Simulation summary

| Crystal | Symmetry | Case | Theory | Remark | ²⁹Si isotropic hyperfine coupling constant [MHz] | ²⁹Si dipolar hyperfine coupling T (A∥ = a_iso + 2T) [MHz] |
|---|---|---|---|---|---|---|
| 3C-SiC | F-43m | Cr-for-Si substitution (Cr_Si), 3C polytype, charge 0, spin 1, about Td symmetry, nucleus: Si with 4 C at 1.89 Å, 5.34 Å from the atom with the most spin, mean of 12 alike | hybrid DFT (HSE06) | the isotropic part lacks core polarization | -0.42 | -0.09 |